Ag4Ti (I4/m, tetragonal), (100) facet, 12.8 Å film by DFT (r2SCAN) -> ⟨dNN⟩ 2.819 Å, film thickness (nucleus to nucleus) 12.21 Å, minimum atomic pair distance r_min 2.789 Å
Cu2Sb3 (R-3c, rhombohedral), (11-20) facet, 14.0 Å film by DFT (PBEsol) -> ⟨dNN⟩ 2.536 Å, film thickness (nucleus to nucleus) 12.45 Å, minimum atomic pair distance r_min 2.410 Å
AlPd4 (P2_13, cubic), (001) facet, 6.6 Å film by DFT (r2SCAN) -> ⟨dNN⟩ 2.537 Å, film thickness (nucleus to nucleus) 5.755 Å, minimum atomic pair distance r_min 2.433 Å
Rb2Se5 (C2/m), (010) surface, 17.0 Å film by hybrid DFT (HSE06) -> ⟨dNN⟩ 2.679 Å, film thickness (nucleus to nucleus) 16.64 Å, minimum atomic pair distance r_min 2.327 Å
vacancy-ordered double perovskite cesium hexachlorotellurate(IV), (111) facet, 6.0 Å film by DFT (r2SCAN) -> ⟨dNN⟩ 2.790 Å, film thickness (nucleus to nucleus) 2.922 Å, minimum atomic pair distance r_min 2.558 Å
WCrB (Pnma), (100) surface, 8.8 Å film by DFT (r2SCAN) -> ⟨dNN⟩ 2.188 Å, film thickness (nucleus to nucleus) 8.211 Å, minimum atomic pair distance r_min 2.088 Å
AuPt (P6_3/mmc, hexagonal), (10-10) facet, 14.5 Å film by DFT (r2SCAN) -> ⟨dNN⟩ 2.766 Å, film thickness (nucleus to nucleus) 12.57 Å, minimum atomic pair distance r_min 2.739 Å
ZnRu5Nb4 (P4/mmm, tetragonal), (110) facet, 8.9 Å film by DFT (r2SCAN) -> ⟨dNN⟩ 2.580 Å, film thickness (nucleus to nucleus) 7.122 Å, minimum atomic pair distance r_min 2.458 Å